Simulation summary

r²SCAN+D3(BJ) predicts that C9H3I2NO2S in C2/c has a V/N of 15.0 A^3/atom.